Q: What does PBEsol ΔSCF on r2SCAN+rVV10 geometries give for an Al atom (bonded to 2 C and Cl, and to F of the surface) of intact adsorbed AlMe2Cl on F/Si(100)-(2×1) (1 ML, one F per dimer atom) (adsorbed at a surface density of 0.85 × 10¹⁴ per cm²) (remark: its lab check passed, but had no case like this; its calibration, in a metal, may not carry over; at best metastable, as a reacted form is lower)?
A: The core-level Al 2p3/2 binding energy (from the vacuum level of the adsorbate-free surface, calibrated to one measured line) is 79.38 eV.